{"compound": "gas-phase reaction Sn(NEt2)2 → SnH(NEt2) + EtN=CHMe", "method": "PBE0-D3(BJ)", "remark": "not checked against measurements", "ΔH_rxn at 298 K [kJ/mol]": 107.4, "reaction entropy at a temperature of 298 K and a pressure of 1 bar [J/(mol K)]": 196}
{"compound": "single F-for-O substitution in an amorphous oxide with cation composition In:Ga:Zn = 2:1:1", "system": "O site originally coordinated by two Zn (1.99, 2.02 Å) and two In (2.15, 2.17 Å), Fermi level at the CBM, relative to ½F2 and ½O2", "method": "r2SCAN", "remark": "a learned potential made the glass; not checked against measurements; one site in one model; in a larger cell the conduction band may take its electrons; includes a lasting rearrangement of the glass", "E^f (q = -1) [eV]": -0.12}
{"compound": "Ru (elemental ruthenium)", "space_group": "P63/mmc", "system": "B hopping between interstitial positions, fastest direction: [001]", "method": "PBEsol + harmonic transition-state theory on rescaled r2SCAN geometries and vibrations", "remark": "the same calculation in r2SCAN missed its lab check on diffusivities", "log₁₀[D(100 °C)/(m² s⁻¹)]": -30.6, "log₁₀[D(400 °C)/(m² s⁻¹)]": -19.7, "log₁₀[D(800 °C)/(m² s⁻¹)]": -14.7, "diffusion E_a (local Arrhenius slope, 400 °C) [eV]": 1.81, "base-10 logarithm of the Arrhenius prefactor for diffusion in m²/s at 400 °C": -6.2}
{"compound": "amorphous InGaZnO4", "system": "O atom (of a hydroxyl; neighbours Zn at 1.91 Å (which has 3 O), In at 2.11 Å (6 O), Zn at 2.40 Å (5 O); H at 0.998 Å; 1.0 Å from the defect) at interstitial H (charge -1; as a hydroxyl; nearest metals Zn at 2.2 Å, Zn at 2.4 Å, In at 2.8 Å, Ga at 2.9 Å and Zn at 3.1 Å)", "method": "LAK ΔSCF on r2SCAN geometries", "remark": "a learned potential made the glass; metals trap two of the electrons, and in HSE06 such forms are almost never as stable as charge +1; includes a lasting rearrangement of the glass; without the cell's charged background, about 0.2 eV higher per unit of positive charge", "oxygen 1s core-level binding energy minus its mean value in the film without defects [eV]": 0.77}
{"compound": "missing O atom near the interface of amorphous HfO2 with amorphous In2O3", "system": "1.0 Å into the amorphous HfO2 from interface 1, total charge +2, reaction: among the atoms of H in the O vacancy + H on a nearby anion, a step that breaks In-H, Hf-H and O-H and forms In-H, Hf-H and O-H", "method": "HSE06", "remark": "one path at one site in one model; a more direct path may be much lower; not checked against measurements", "forward reaction barrier [eV]": 1.68, "backward barrier [eV]": 1.67}
{"compound": "amorphous In-Ga-Zn-O (In:Ga:Zn = 2:2:1)", "system": "O atom (bonded to 2 In and 1 Zn; 3.31 Å from the defect) at interstitial H (charge -1; as a hydroxyl; nearest metals Zn at 2.5 Å, In at 2.7 Å, Zn at 2.7 Å, In at 3.0 Å and Ga at 3.1 Å)", "method": "HSE06 on r2SCAN geometries", "remark": "such values missed their lab check; a learned potential made the glass; metals trap two of the electrons, and in HSE06 such forms are almost never as stable as charge +1", "¹⁷O quadrupole coupling constant (C_Q) [MHz]": 5.92}
{"compound": "single Ru atom adsorbed at an A-type, square-microfaceted step of Ir(111)", "method": "transition-state theory on r2SCAN+rVV10", "remark": "this method missed its lab check on barriers; functionals disagree on its spin", "hopping rate per path along the step edge, at its foot, at 25 °C [s⁻¹]": 8.3e-05, "hopping rate per path along the step edge, at its foot, at 100 °C [s⁻¹]": 0.21, "hopping rate per path along the step edge, at its foot, at 250 °C [s⁻¹]": 1500, "hopping rate per path along the step edge, at its foot, at 400 °C [s⁻¹]": 220000}
{"compound": "amorphous Si3N4 surface with 4.3 NH2 nm⁻² and 4.3 NH nm⁻²", "system": "reaction [C2H3O2]* + MoO2Cl2 → Cl* + [C2H3O2]MoO2Cl at a full inhibitor layer of acetic acid (bound by AcOH + NH2* → C2H3O2* + NH3; 4.3 per nm²), A = 1.16 nm² per cell", "method": "HSE06-D3(BJ)//r2SCAN+rVV10", "remark": "not checked against measurements; its edge-sharing tetrahedra may be unusually reactive; one patch of a glass that a learned potential made; the slab has a lower form", "E(separated products) − E(separated reactants) [eV]": 0.42}
{"compound": "amorphous In-Ga-Zn-O (In:Ga:Zn = 2:3:1)", "system": "O atom (neighbours Zn at 1.95 Å (which has 4 O), In at 2.09 Å (4 O), In at 2.14 Å (5 O), In at 2.24 Å (7 O); 3.15 Å from the defect) at an O vacancy (charge +1; the missing O was bonded to 2 In, 1 Ga and 1 Zn; nearest metals Zn at 1.6 Å, In at 1.9 Å, In at 2.4 Å, Ga at 2.6 Å and Ga at 3.7 Å)", "method": "LAK on r2SCAN geometries", "remark": "a learned potential made the glass; it may ionize in a larger cell; this form is never the stable one in HSE06", "s-orbital spin population in the atom's PAW sphere [electrons]": 0.007, "p-electron spin moment of the atom within its PAW sphere [electrons]": 0.055}
{"compound": "ZrO2 (zirconium(IV) oxide)", "space_group": "P42/nmc", "system": "substitutional Mn impurity at the Zr site (Mn(Zr))", "method": "HSE06", "r_min(Mn–O), charge state q = +3 [Å]": 1.59, "off-center distance of the Mn dopant, charge state +3 [Å]": 0.00, "r_min(Mn–O), charge state q = +2 [Å]": 1.67, "off-center distance of the Mn dopant, charge state +2 [Å]": 0.52, "r_min(Mn–O), charge state q = +1 [Å]": 1.70, "off-center distance of the Mn dopant, charge state +1 [Å]": 0.00}
{"compound": "the gas-phase reaction InH2(vinyl) → InH + C2H4", "method": "PBE0-D3(BJ)", "absolute wavenumber of the transition state's imaginary normal mode [cm⁻¹]": 1218, "d(In-H) of the breaking bond in the transition state [Å]": 1.710, "d(In-C) of the breaking bond in the transition state [Å]": 2.385, "length of the incipient C-H bond at the first-order saddle point [Å]": 1.780}
{"compound": "Cu2O(100) with 5.6 bridging OH per nm² (a model of copper's native oxide)", "system": "reaction HfCl4 → HfCl3* + Cl* at a full inhibitor layer of (dimethylamino)trimethylsilane (bound by SiMe3(NMe2) + H* → SiC3H9* + C2H7N; 2.8 per nm²), 1.43 nm² cell, gas at 10 Pa", "method": "transition-state theory on HSE06-D3(BJ)//r2SCAN+rVV10", "remark": "not checked against measurements; with estimated vibrations", "E_a(from adsorbed state, 250 °C) in the Arrhenius rate law [eV]": 1.05, "log10(k/s⁻¹) from the adsorbed state at 250 °C": 0.9, "decadic logarithm of the reaction probability per incident molecule at 250 °C": -11.9}